Q: What does r2SCAN meta-GGA give for a Cl3Cu3I3Tm(10-11) slab (space group P-31m)?
A: The surface energy is 0.18 J m-2.

Task: estimate the r2SCAN+rVV10 result for an AlScSe3(100) slab (space group Pnma).
Answer: surface energy 0.11 J m-2